HSE06 gives Nb9Te16Se2 (Cm) (middle pair) (remark: doubtful: it includes the strain energy of another functional's geometry) an E_int of the pair (< 0 for attraction) of 0.257 eV. PET-OMAD-S+D3(BJ) (machine-learned potential) gives GaAlSeS (P3m1) a formation energy per atom of -0.71 eV/atom.